Calculated properties

Crystal  Case  Functional  Remark  R_line/R_Cu (2 nm liner) in a 10 nm wide trench  R_line/R_Cu (2 nm liner) in a 20 nm wide trench  R_line/R_Cu (2 nm liner) in a 50 nm wide trench
polycrystalline fcc Rh metallization line with a 0.5 nm insulating liner  trench AR 2, 295 K, non-specular walls, grains one line-width long  r2SCAN + a Boltzmann-Landauer line model  not checked against measurements; some of the line model's inputs missed their lab checks; the comparison may favor copper; the functionals differ widely on the bulk resistivity  0.613  1.13  1.75
polycrystalline L12 Al3Sc interconnect line with a 1 nm nonconducting liner  trench AR 2, 295 K, non-specular walls, grains one line-width long  r2SCAN + a Boltzmann-Landauer line model  not checked against measurements; some of the line model's inputs missed their lab checks; the comparison may favor copper; the grain boundaries' resistance may depend on the cell  2.47  3.31  3.69
polycrystalline CsCl-type NiAl line with an insulating liner 1 nm thick  trench AR 2, 295 K, non-specular walls, grains one line-width long  r2SCAN + a Boltzmann-Landauer line model  not checked against measurements; some of the line model's inputs missed their lab checks; the comparison may favor copper; the grain boundaries' resistance may not be converged; the grain boundaries' resistance may depend on the cell  1.33  1.97  2.54
polycrystalline MnP-type NiSi interconnect line with no liner  trench AR 2, 295 K, non-specular walls, grains one line-width long  r2SCAN + a Boltzmann-Landauer line model  not checked against measurements; some of the line model's inputs missed their lab checks; the comparison may favor copper; the grain boundaries' resistance may not be converged; the grain boundaries' resistance may depend on the cell  1.84  3.28  4.47
polycrystalline fcc Au metallization line with a 1 nm insulating liner  trench AR 2, 295 K, non-specular walls, grains one line-width long  r2SCAN + a Boltzmann-Landauer line model  not checked against measurements; some of the line model's inputs missed their lab checks; the comparison may favor copper; the functionals differ widely on the bulk resistivity; the grain boundaries' resistance may not be converged; the grain boundaries' resistance may depend on the cell  0.794  1.14  1.41
polycrystalline bcc W interconnect line with a 0.5 nm nonconducting liner  trench AR 2, 295 K, non-specular walls, grains one line-width long  r2SCAN + a Boltzmann-Landauer line model  not checked against measurements; some of the line model's inputs missed their lab checks; the comparison may favor copper  1.52  2.34  2.81
a polycrystalline CsCl-type IrAl interconnect line with a 0.5 nm nonconducting liner  trench twice as deep as wide, 295 K, diffuse walls, grains as long as the conductor is wide  r2SCAN + a Boltzmann-Landauer line model  not checked against measurements; some of the line model's inputs missed their lab checks; the comparison may favor copper; the functionals differ widely on the bulk resistivity; the grain boundaries' resistance may not be converged  6.24  8.46  7.69
a polycrystalline fluorite CoSi2 interconnect line with no liner  trench twice as deep as wide, 295 K, diffuse walls, grains as long as the conductor is wide  r2SCAN + a Boltzmann-Landauer line model  not checked against measurements; some of the line model's inputs missed their lab checks; the comparison may favor copper; the grain boundaries' resistance may not be converged; a grain boundary is taken without spin, though a magnetic state lies lower; the grain boundaries' resistance may depend on the cell  1.80  3.19  4.34